[PBEsol] L10 MnGa: magnetization M = 1.21 μ_B/atom
[PBEsol] trigonal NbReS2Se2 in P3m1, trigonal (remark: doubtful: it includes the strain energy of another functional's geometry): ΔHf = -0.65 eV/atom